| Crystal | Case | Theory | Remark | C_Q (e²qQ/h) of ¹⁷O [MHz] |
|---|---|---|---|---|
| am-InGaZnO<sub>4</sub> | O atom (bonded to 1 In, 1 Ga and 1 Zn; to 2 In and 1 Zn without the defect; 1.52 Å from the defect) at interstitial H (charge -1; as a hydroxyl; nearest metals Zn at 2.4 Å, Ga at 2.5 Å, Ga at 2.5 Å, In at 2.7 Å and Zn at 3.2 Å) | LAK on r2SCAN geometries | such values missed their lab check; a learned potential made the glass; metals trap two of the electrons, and in HSE06 such forms are almost never as stable as charge +1; includes a lasting rearrangement of the glass | 3.67 |
| amorphous In-Ga-Zn oxide (In:Ga:Zn = 2:2:1) | O atom (bonded to 3 In and 1 Zn; 3.95 Å from the defect) at interstitial H (charge -1; as a hydroxyl; nearest metals Ga at 2.4 Å, In at 2.4 Å, Zn at 2.5 Å, Zn at 2.7 Å and In at 3.1 Å) | HSE06 on r2SCAN geometries | such values missed their lab check; a learned potential made the glass; metals trap two of the electrons, and in HSE06 such forms are almost never as stable as charge +1; includes a lasting rearrangement of the glass | -1.47 |